ScSbSe₃ (P2₁/m), (001) in-plane biaxial strain of +1.6%
functional: HSE06+D3
theoretical Eg: 1.18 eV

NaAg3SnTe4 (P-43m)
functional: sX-LDA
theoretical Eg: 0.18 eV